crystal; symmetry; theory; remark; result
LiMgP; R-3m; PET-OMAD-S (machine-learned potential); -; "Voigt–Reuss–Hill shear modulus 36.98 GPa; modulus of elasticity (Hill average) 87.97 GPa; elastic stiffness coefficient c11 103.3 GPa; elastic stiffness coefficient c12 27.94 GPa; elastic stiffness coefficient c13 18.65 GPa; elastic stiffness coefficient c33 89.77 GPa"
Cd4Zn2Se3STe2; C2; Stillinger-Weber (force field); -; "Voigt–Reuss–Hill shear modulus 25.33 GPa; modulus of elasticity (Hill average) 65.89 GPa; maximum phonon frequency at Γ (simulation cell) 396.9 cm^-1; formation energy referenced to the I-4m2 phases of Cd2ZnS2Te and Cd2ZnSe2Te 1.947 meV atom⁻¹; Poisson's ratio (Voigt–Reuss–Hill average) 0.301; polycrystalline P-wave velocity 3.979 km/s"
In2TeS; Pmn21; PET-MAD-S 1.6 (machine-learned potential); doubtful: it relaxed to a cell whose proportions differ from the given one's by over 8%; "Voigt–Reuss–Hill shear modulus 16.36 GPa; modulus of elasticity (Hill average) 40.41 GPa; maximum phonon frequency at Γ (simulation cell) 305.5 cm^-1; formation energy referenced to the Pnnm phases of InS and InTe 38.74 meV atom⁻¹; Poisson's ratio (Voigt–Reuss–Hill average) 0.235; polycrystalline P-wave velocity 2.929 km/s"
NiCu3Ag; Cm; PET-OMat-S (machine-learned potential); -; "Voigt–Reuss–Hill shear modulus 41.99 GPa; modulus of elasticity (Hill average) 114.6 GPa; maximum phonon frequency at Γ (simulation cell) 220.9 cm^-1; formation energy referenced to the I4/m phases of NiCu4 and NiAg4 56.19 meV atom⁻¹; Poisson's ratio (Voigt–Reuss–Hill average) 0.364; polycrystalline P-wave velocity 4.595 km/s"